crystal  symmetry  case  theory  result  experimental value
hexagonal Ca$_{4}$BaTe$_{5}$  P6$_{3}$/mmc  -  r2SCAN+rVV10  net spin moment 0.0 μ_B/atom  -
PrNi2Bi2  P4/nmm  -  r2SCAN meta-GGA  density 10.32 g/cm3; decomposition energy ΔE$_{d}$ (compound minus competing phases) 117 meV atom⁻¹; Fermi-level density of states 0.43 per eV per atom  -
Sr2TeCl2  P-3m1  -  HSE06 hybrid DFT  calculated electronic band gap 3.9 eV  -
rhombohedral BaPbB$_{2}$O$_{6}$  R$\bar{3}$  -  HSE06+D3  formation enthalpy -2.2 eV/atom  -
trigonal SnHgKF$_{7}$  P$\bar{3}$1c  -  HSE06 hybrid DFT  calculated electronic band gap 3.9 eV  -
CsCl-type MgLi  -  (110) facet  r2SCAN+rVV10  WF 3.7 eV  -
BeGeCl4  P21/m  -  vdW-DF-cx  layer exfoliation energy 15.5 meV Å⁻²  -
cubic AuPt$_{2}$  Fd$\bar{3}$m  -  GGA-PBE  formation enthalpy 0.2 eV/atom  -
parascandolaite (potassium magnesium fluoride)  -  -  r2SCAN+rVV10  density 3.21 g/cm3; decomposition energy ΔE$_{d}$ (compound minus competing phases) -27 meV atom⁻¹; atomization energy per atom 4.70 eV/atom  density 3.2 g/cm³
HfO2: monoclinic HfO2 with 1 Ag, 1 F and 1 H added, in charge state +2, structure a82b56  -  -  Ours   (PBEsol)  energy relative to the starting structure -1.46 eV  -
monoclinic MgCa$_{2}$O$_{2}$Br$_{2}$  P2$_{1}$/m  -  r2SCAN+rVV10  net spin moment 0.0 μ_B/atom  -
orthorhombic MgH$_{2}$F$_{4}$  Fdd2  -  r2SCAN meta-GGA  calculated electronic band gap 8.5 eV  -
orthorhombic Mo$_{4}$BaP$_{4}$  Cmmm  (100) facet  GGA-PBE  surface energy σ 0.6 J/m2  -
hexagonal Sn$_{5}$Ni$_{3}$Rb  P6/mmm  -  GGA-PBE  mean atomic volume 26 Å³ per atom  -
cubic RhHf  Pm$\bar{3}$m  (110) facet  r2SCAN+rVV10  surface energy σ 1.8 J/m2  -
monoclinic BiHf$_{2}$  C2/m  non-spin-polarized  r2SCAN+rVV10  mean atomic volume 25 Å³ per atom  -
LaNi2Bi2  P4/nmm  -  r2SCAN meta-GGA  net spin moment 0.0 μ_B/atom  -
hexagonal BiBa$_{2}$  P6$_{3}$/mmc  -  GGA-PBE  mean atomic volume 42 Å³ per atom  -
Si, doped with 10^19.3 cm⁻³ Ga, grown at 950 °C  -  -  Ours   (r2SCAN)  decimal logarithm of the hole number density per cubic centimetre 19.30; acceptor ionization energy 0.0398 eV; log10 of the solubility limit in cm⁻³ 20.18; dopant chemical potential relative to saturation -0.353 eV  -
YThV2Si2  P4mm  -  r2SCAN meta-GGA  net spin moment 0.0 μ_B/atom  -
Sr2AlNbO6  P-3m1  -  r2SCAN meta-GGA  electronic contribution to the dielectric constant from r2SCAN 4.11  -
tetragonal ThLa$_{2}$Ge$_{2}$  P4/mbm  -  r2SCAN meta-GGA  formation enthalpy -0.8 eV/atom  -
Si: the Si(001) surface with 1 As, 2 P and 2 H added, structure 49e0c5  -  -  Ours   (PBEsol)  energy relative to the starting structure -1.51 eV  -
KSrBiF6  Cmcm  -  r2SCAN meta-GGA  mean atomic volume 16 Å³ per atom  -
hexagonal InCsO$_{2}$  P6$_{3}$/mmc  -  r2SCAN+rVV10  net spin moment 0.0 μ_B/atom  -
WS2: monolayer WS2 with 3 S removed, structure 021dd7  -  -  r2SCAN meta-GGA  energy relative to the starting structure -0.44 eV  -
RbLiO  P4/nmm  -  r2SCAN+rVV10  formation enthalpy -1.5 eV/atom  -
trigonal ZrAg$_{2}$Cl$_{6}$  P$\bar{3}$1m  (0001) facet  r2SCAN+rVV10  ionization potential (IP) 7.1 eV  -
monoclinic Al$_{3}$CoO$_{6}$  P2  (001) facet, non-spin-polarized  r2SCAN meta-GGA  surface energy σ 2.0 J/m2  -
orthorhombic Zn$_{3}$PtPd$_{2}$  Cmmm  -  r2SCAN meta-GGA  calculated electronic band gap 0.0 eV  -
tetragonal thorium nitride chloride  P4/nmm  -  r2SCAN+rVV10  density 8.10 g/cm3; decomposition energy ΔE$_{d}$ (compound minus competing phases) -327 meV atom⁻¹; atomization energy per atom 6.67 eV/atom  -
NaLi4  I4/mmm  (001) surface  RPBE  E$_{a}$(NH$_{3}$(g) dissociative adsorption, RPBE) 0.69 eV; DFT-RPBE NH$_{3}$ dissociation barrier relative to the adsorbed molecule 1.19 eV; E$_{TS}$ for NH$_{3}$ dissociation in RPBE 0.69 eV; RPBE E$_{ads}$(NH$_{3}$, molecular) -0.50 eV; DFT-RPBE energy of side-by-side NH$_{3}$ dissociation products -1.18 eV  -